DFT results

Sc₂CdGe₂ [P4/mbm, #127], (3 1 0)-oriented surface
functional: r²SCAN
surface energy γ: 1.14 J/m2

Fe₄CoAl₂ [R3m, #160], (01-18)-oriented surface
functional: r²SCAN
surface energy γ: 2.34 J/m2

TlGe3SbTe5 [R3m], (0001) surface
functional: r²SCAN+rVV10
surface energy γ: 0.35 J/m2

Pd₃Sn₂Sb [Cmcm, #63], (2 0 1)-oriented surface
functional: RPBE
remark: perhaps lowered by a distortion
surface energy γ: 0.62 J/m2

PdTe7Se32 [P1], (-111) surface
functional: r²SCAN+rVV10
remark: perhaps lowered by a distortion
surface energy γ: 0.23 J/m2

Cu10Hg3Zn2Ge5S20 [C2], (001) surface
functional: r²SCAN
remark: may be polar
surface energy γ: 0.57 J/m2

Mn₄Fe₃Al [P4mm, #99], (1 0 3)-oriented surface
functional: r²SCAN
surface energy γ: 2.08 J/m2

SrMo₂O₅(SeO₃)₂ [P-1, #2], (1 0 0)-oriented surface
functional: r²SCAN+rVV10
surface energy γ: 0.18 J/m2